First-principles data

1. amorphous InGaZnO₄, O atom (bonded to 1 In, 1 Ga and 2 Zn; 2.87 Å from the defect) at interstitial H (charge -1; as H on metal; nearest metals In at 1.8 Å, In at 2.0 Å, Ga at 2.7 Å, Zn at 2.7 Å and Zn at 3.0 Å): LAK on r2SCAN geometries (remark: such values missed their lab check; a learned potential made the glass; usually not the lowest form at this charge; includes a lasting rearrangement of the glass) ¹⁷O quadrupolar coupling constant C_Q 2.72 MHz
2. amorphous In₂O₃, O atom (bonded to 3 In at 2.09 to 2.12 Å), pristine, quenched model 3: HSE06 on r2SCAN geometries (remark: such values missed their lab check; a learned potential made the glass) ¹⁷O quadrupolar coupling constant C_Q 4.32 MHz
3. amorphous GaZnO_x (Ga/Zn = 1/2), O atom (bonded to 4 Zn; 2.30 Å from the defect) at an O vacancy (charge +2; the missing O was bonded to 4 Zn; nearest metals Zn at 2.1 Å, Zn at 2.4 Å, Zn at 2.5 Å, Zn at 2.9 Å and Ga at 3.0 Å): HSE06 on r2SCAN geometries (remark: such values missed their lab check; a learned potential made the glass; includes a lasting rearrangement of the glass) ¹⁷O quadrupolar coupling constant C_Q -2.31 MHz
4. amorphous GaZnO_x (Ga/Zn = 1/1), O atom (bonded to 2 Ga and 2 Zn; 2.66 Å from the defect) at an O vacancy holding one H (charge -1; as H on metal; the missing O was bonded to 2 Ga and 2 Zn; nearest metals Ga at 1.3 Å, Zn at 1.8 Å, Zn at 2.1 Å, Zn at 3.2 Å and Zn at 3.4 Å): LAK on r2SCAN geometries (remark: such values missed their lab check; a learned potential made the glass; metals trap two of the electrons, and in HSE06 such forms are almost never as stable as charge +1) ¹⁷O quadrupolar coupling constant C_Q 2.63 MHz
5. amorphous In-Ga-Zn oxide (In:Ga:Zn = 1:2:1), O atom (bonded to 2 Ga and 1 Zn; 2.97 Å from the defect) at interstitial H (charge -1; as H on metal; nearest metals Zn at 1.6 Å, In at 2.2 Å, Ga at 2.2 Å, Ga at 3.3 Å and Zn at 3.6 Å): LAK on r2SCAN geometries (remark: such values missed their lab check; a learned potential made the glass; usually not the lowest form at this charge; includes a lasting rearrangement of the glass) ¹⁷O quadrupolar coupling constant C_Q 3.04 MHz
6. a-InGaZnO (In:Ga:Zn = 2:1:1), O atom (bonded to 2 In, 1 Ga and 1 Zn; 4.00 Å from the defect) at an O vacancy (charge +2; the missing O was bonded to 2 In and 1 Ga; nearest metals In at 2.2 Å, Ga at 2.7 Å, Zn at 2.7 Å, In at 2.7 Å and Zn at 3.0 Å): LAK on r2SCAN geometries (remark: such values missed their lab check; a learned potential made the glass) ¹⁷O quadrupolar coupling constant C_Q 2.76 MHz
7. a-InGaZnO (In:Ga:Zn = 5:1:3), O atom (neighbours Ga at 1.83 Å (which has 4 O), Zn at 1.95 Å (4 O), In at 2.04 Å (6 O); 2.49 Å from the defect) at interstitial H (charge -1; as H on metal; nearest metals Zn at 1.6 Å, Zn at 1.7 Å, Zn at 2.9 Å, In at 2.9 Å and Ga at 3.0 Å): r2SCAN (remark: such values missed their lab check; a learned potential made the glass; usually not the lowest form at this charge) ¹⁷O quadrupolar coupling constant C_Q 5.75 MHz, quadrupole asymmetry parameter η 0.61
8. a-InGaZnO (In:Ga:Zn = 3:1:1), O atom (bonded to 2 In, 1 Ga and 1 Zn; 2.45 Å from the defect) at interstitial H (charge +1; as a hydroxyl; nearest metals Ga at 2.6 Å, In at 2.6 Å, In at 2.6 Å, In at 3.0 Å and Zn at 3.2 Å): LAK on r2SCAN geometries (remark: such values missed their lab check; a learned potential made the glass) ¹⁷O quadrupolar coupling constant C_Q 2.90 MHz
9. amorphous In-Ga-Zn oxide (In:Ga:Zn = 2:2:1), O atom (bonded to 1 In, 2 Ga and 1 Zn at 1.93 to 2.18 Å), defect-free, quenched sample 3: LAK on r2SCAN geometries (remark: such values missed their lab check; a learned potential made the glass) ¹⁷O quadrupolar coupling constant C_Q 2.96 MHz
10. amorphous In-Zn oxide (In:Zn = 1:1), O atom (bonded to 2 In and 2 Zn at 2.04 to 2.10 Å), defect-free, quenched sample 4: HSE06 on r2SCAN geometries (remark: such values missed their lab check; a learned potential made the glass; the sign means little, as η is near 1) ¹⁷O quadrupolar coupling constant C_Q 3.13 MHz
11. amorphous In-Ga oxide (In:Ga = 1:1), O atom (bonded to 1 In and 2 Ga; to 2 In and 2 Ga without the defect; 2.34 Å from the defect) at an O vacancy holding two H (charge +2; as one H on metal and a hydroxyl; the missing O was bonded to 1 In and 2 Ga; nearest metals Ga at 1.6 Å, In at 2.1 Å, Ga at 2.7 Å, Ga at 3.0 Å and In at 3.2 Å): r2SCAN (remark: such values missed their lab check; a learned potential made the glass) ¹⁷O quadrupolar coupling constant C_Q 3.99 MHz, quadrupole asymmetry parameter η 0.85